Formula & System & Method & Remark & Result \\
\hline
wurtzite GaN & pair made of a Cd-on-Ga substitution and a Zn-on-Ga substitution (CdGa–ZnGa), charge -1, spin 1/2, about C1 symmetry, nucleus: N with 3 Ga at 1.92 to 1.93 Å and 1 Zn at 2.02 Å, 3.07 Å from the atom with the most spin & PBEsol on HSE06 geometries & the sign means little, as η is near 1 & ¹⁴N nuclear quadrupole coupling constant -0.25 MHz \\
ferroelectric orthorhombic HfO2 & pair made of a N-on-O substitution and a N-on-O substitution (NO–NO), charge +1, spin 1/2, on the O site with 3 Hf at a mean 2.10 Å and the O site with 3 Hf at a mean 2.10 Å, about C1 symmetry, nucleus: N with 1 N at 1.37 Å and 4 Hf at 2.17 to 2.90 Å, part of the defect, 1.37 Å from the atom with the most spin & PBEsol on HSE06 geometries & the electron may be partly the host's own; the sign means little, as η is near 1 & ¹⁴N nuclear quadrupole coupling constant -3.34 MHz \\
c-BN & pair made of a S-on-N substitution and a N monovacancy (SN–VN), charge +1, spin 1/2, about Cs symmetry, nucleus: N with 4 B at 1.55 to 1.58 Å, 3.14 Å from the atom with the most spin, mean of 2 alike & PBEsol on HSE06 geometries & a lower, rearranged state exists; the sign means little, as η is near 1 & ¹⁴N nuclear quadrupole coupling constant 0.63 MHz \\
wurtzite AlN & pair made of a Ca-on-Al substitution and a Mg-on-Al substitution (CaAl–MgAl), charge 0, spin 1, about Cs symmetry, nucleus: N with 4 Al at 1.86 to 1.90 Å, 2.79 Å from the atom with the most spin, mean of 2 alike & DFT-HSE06 & the ground state is unsure; the sign means little, as η is near 1 & ¹⁴N nuclear quadrupole coupling constant -0.18 MHz; EFG asymmetry parameter η 0.95 \\
sinoite (Si2N2O) & pair made of an Al-on-Si substitution and antisite N on the O sublattice (AlSi–NO), charge 0, spin 1, about C1 symmetry, nucleus: N with 3 Si at 1.70 to 1.73 Å, 2.71 Å from the atom with the most spin & r2SCAN on HSE06 geometries & - & ¹⁴N nuclear quadrupole coupling constant -1.76 MHz; integrated spin magnetization in the atom's Voronoi volume 0.065 electrons \\
wurtzite ZnO & pair made of a N-on-O substitution and a Na-on-Zn substitution (NO–NaZn), charge +2, spin 1, about C1 symmetry, nucleus: N with 1 O at 1.25 Å, 2 Zn at 2.08 to 2.10 Å and 1 Na at 2.77 Å, part of the defect and with the most spin & r2SCAN on HSE06 geometries & - & ¹⁴N nuclear quadrupole coupling constant 2.12 MHz; integrated spin magnetization in the atom's Voronoi volume 1.129 electrons \\